- amorphous InGaZnO4, O atom (bonded to 1 In, 1 Ga and 1 Zn; 2.77 Å from the defect) at an O vacancy holding one H (charge +1; as H on metal; the missing O was bonded to 1 In, 1 Ga and 1 Zn; nearest metals Ga at 2.0 Å, Zn at 2.0 Å, In at 2.5 Å, Zn at 3.2 Å and In at 3.4 Å): LAK on r2SCAN geometries (remark: such values missed their lab check; a learned potential made the glass) ¹⁷O quadrupolar coupling constant C_Q 3.78 MHz